Calculations on the reaction Ti(N(CH3)2)3(Cp)* → Ti(cyclo[CCHCHCHCH])(N(CH3)2)3* + H* on Si-terminated C54-TiSi2(111) precovered with 7.7 CH3 per nm² (in-plane cell area 1.82 nm²) with rev-vdW-DF2 (remark: this method missed its lab check on clean surfaces' barriers; the surface itself rearranges; an adsorbed state may be short-lived; the barrier may be too high, as the path starts above the reactants' lowest state; the layer rearranges into a higher form than its reference, and a lower one may exist) yield an activation barrier from the adsorbed reactant of 2.84 eV.
With RPBE//rev-vdW-DF2, we obtain for SiClOC(CH3)(CHC(CH3)(O))* → SiOC(CH3)(CHC(CH3)(O))* + Cl* on Co/Si-terminated CoSi2(110) an activation barrier from the adsorbed reactant of 1.10 eV.
With r²SCAN+rVV10//rev-vdW-DF2, we obtain for the reaction Si2H6* → SiH3SiH2* + H* on Si-terminated tetragonal MoSi2(112) precovered with 3.6 (Cp) per nm² (in-plane cell area 1.65 nm²) (remark: the same calculation in rev-vdW-DF2 missed its lab check on clean surfaces' barriers; the layer rearranges into a higher form than its reference, and a lower one may exist; the search may have missed a lower arrangement of the layer) an activation barrier from the adsorbed reactant of 1.21 eV, a reverse activation barrier from the separately adsorbed products of 1.21 eV and an energy of the transition state relative to the gas-phase reactant of 0.87 eV.
Calculations on the conversion of adsorbed CpIr(cod) into adsorbed CpIr(cyclo[CCH2CH2CHCHCH2CH2CH]) plus adsorbed H on iridium (211) (cod: 1,5-cyclooctadiene) with RPBE//rev-vdW-DF2 (remark: an adsorbate's ring lies on the surface, and has nearly left its metal; the barrier may be far too high, as the path may not begin at the reactant's lowest pose) yield an activation barrier from the adsorbed reactant of 1.14 eV.